{"compound": "bare monoclinic ZrO2(-111)", "system": "surface Zr atom (bonded to 6 O, and to O of the adsorbate; 1.3 Å below the adsorbate-free surface's top heavy atom; one of 2 alike) beside reacted HCOOH (split into CHO2 (on Zr) and H (on O)), coverage 0.75 per nm²", "method": "PBEsol ΔSCF on r2SCAN+rVV10 geometries", "remark": "its lab check passed, but had no case like this; other products may be lower; less sure for a transition metal in a compound", "zirconium 3d5/2 core-electron binding energy shift (ΔCEBE) from the same level in the substrate [eV]": 0.07}